Calculated properties

compound	system	theory	remark	initial-state In 1s core-level shift (CLS) from the mean In binding energy in the defect-free film [eV]	initial-state In 1s core-level binding energy shift relative to the same atom in the defect-free structure [eV]
low-density a-InGaZnO4 model with ρ = 5.24 g·cm⁻³	In atom (neighbours O at 2.10, 2.15, 2.18, 2.26 and 2.30 Å; H at 1.86 Å; nearest metal Ga at 3.00 Å; 1.86 Å from the defect) at interstitial H (charge -1; as H on metal; nearest metals In at 1.9 Å, In at 2.1 Å, Ga at 3.1 Å, Ga at 3.1 Å and Zn at 3.4 Å)	r²SCAN	not checked against measurements; a learned potential made the glass; usually not the lowest form at this charge; without the cell's charged background, about 0.2 eV higher per unit of positive charge; with the core hole its sign may differ	-0.50	-0.60